A Ga atom (bonded to 4 O; 3.79 Å from the defect) at an O vacancy (charge 0; the missing O was bonded to 1 In, 1 Ga and 1 Zn; nearest metals Ga at 1.4 Å, Zn at 1.8 Å, In at 2.2 Å, Zn at 3.0 Å and In at 3.5 Å) in a-InGaZnO₄ at a low density of 5.24 g/cm³ was studied in r2SCAN (remark: such values missed their lab check; a learned potential made the glass), where its quadrupole interaction constant C_Q of the ⁷¹Ga nucleus equals 12.7 MHz and its EFG asymmetry parameter η equals 0.56.